Nb10Pb7 in P-31m
functional: HSE
ΔEf: 0.20 eV per atom

SnMo₂S₄Te₂ in Cm
functional: r²SCAN
remark: doubtful: it includes the strain energy of another functional's geometry
ΔEf: -0.52 eV per atom